Computed values

| Compound | Symmetry | System | measured | Theory | Remark | Result |
|---|---|---|---|---|---|---|
| Zr2TiN3 | P-3m1 | (10-10)-oriented surface, film thickness 5.5 Å | - | PBEsol | - | work function Φ 3.6 eV |
| NaLi3H4 | Pm-3m | neutral V_{Na}, vs. pure elements, 32 atoms/cell | - | PW91 | doubtful: it includes the strain energy of another functional's geometry | ΔEf 2.9 eV |
| WMoN | I-4m2 | - | - | PBE | - | electronic density of states near the Fermi level (within about 0.2 eV) 0.639 states/eV per atom |
| SnHf3O8 | Immm | (001)-oriented surface, film thickness 6.8 Å | - | PBE | - | electron affinity 4.5 eV |
| MgCdSnGeO6 | R3 | - | - | PBEsol | - | speed of sound (shear waves, polycrystal) 3.687 km s⁻¹; elastic-constant Debye temperature TD 551.0 K |
| ScAlIn2O6 | R3 | - | - | LDA | doubtful: it includes the strain energy of another functional's geometry | formation energy -2.7 eV atom⁻¹ |
| Ga6P5N | P31m | - | - | PBE | - | B0 86 GPa |
| CsK3Cl4 | R-3m | - | - | PET-OMat-S (machine-learned potential) | - | B0 15 GPa |
| VB | Fm-3m | (110)-oriented surface, film thickness 7.6 Å | - | PBE | - | electronic density of states near the Fermi level (within about 0.2 eV) 0.773 states/eV per atom |
| Co | Fm-3m | (111) surface, 8.1 Å film | Co (Fm-3m): mean surface energy = 2.282 J/m² (high temperature, near melting point) | PBE | - | surface energy γ 2.1 J/m² |
| hcp Tc | - | (10-10)-oriented surface, film thickness 11.8 Å | - | PBE | - | electronic density of states near the Fermi level (within about 0.2 eV) 0.950 states/eV per atom |
| CoCu | P63/mmc | (10-10) surface, 4.3 Å film | - | RPBE | - | electronic density of states near the Fermi level (within about 0.2 eV) 0.791 states/eV per atom; near-EF spin polarization -60.40 %; largest on-site spin moment 1.708 Bohr magnetons |